{"compound": "BaPdAgAu", "space_group": "R3m", "method": "r²SCAN", "colour CIELAB (L*)": 72, "colour CIELAB (a*)": 3, "colour CIELAB (b*)": 1, "colour CIELAB (C*)": 3}
{"compound": "Ba2NiReO6", "space_group": "Fm-3m", "method": "r2SCAN+U", "interband ε2 (3 eV)": 0.79, "interband ε2 (5 eV)": 1.6}